KFeZr2O6 (space group Amm2) was studied in DFT-PBEsol (remark: not the ground state), where its magnetic moment equals 0.50 μB per atom.

MnTe (space group Cmcm) (+1.5% biaxial strain in the (001) plane) was studied in DFT-PBEsol, where its magnetic moment equals 0.00 μB per atom.